Compound	Space group	System	Functional	Remark	Result
m-O₂Zr	-	F–H complex (F(O)–Hᵢ), charge +1, spin 1/2, on the O site with 3 Zr at a mean 2.09 Å, about C1 symmetry, nucleus: Zr with 6 O at 2.11 to 2.21 Å and 1 F at 2.23 Å, with the most spin	DD-PBE0 on HSE06 geometries	not checked against measurements; this charge is never the stable one	⁹¹Zr quadrupole coupling constant C_Q -28.4 MHz
HfZrO4	Pc	Si on Hf's site, polar orthorhombic phase, Hf and Zr in alternate (001) planes, charge +1, spin 1/2, about C1 symmetry, nucleus: Zr with 7 O at 2.03 to 2.27 Å, 3.73 Å from the atom with the most spin	HSE06	-	⁹¹Zr quadrupole coupling constant C_Q -28.4 MHz; η_Q 0.83; net unpaired spin inside the atomic Voronoi polyhedron -0.001 electrons; d contribution to the site's PAW-sphere spin magnetisation -0.001 electrons